Task: estimate the PBEsol result for Sc4Zn3Al(11-20) (R-3m, #166) (11.7 Å thick layer).
Answer: surface energy per unit area 1.49 J/m^2

Q: What does HSE06 give for Ni3Sn2Sb2(010) (Cm, #8) (6.0 Å thick layer) (remark: doubtful: it includes the strain energy of another functional's geometry)?
A: The surface energy per unit area is 1.00 J/m^2.